DFT results

1. zincblende SiGe, (110) surface, 21.5 Å film, hydrogen-capped: PBEsol distance between the slab's top and bottom atomic planes, not counting H 19.58 angstrom, closest contact distance among atoms other than hydrogen 2.389 angstrom
2. Ge-I, (001) surface, 5.7 Å film, hydrogen-capped: PBEsol distance between the slab's top and bottom atomic planes, not counting H 4.169 angstrom, closest contact distance among atoms other than hydrogen 2.439 angstrom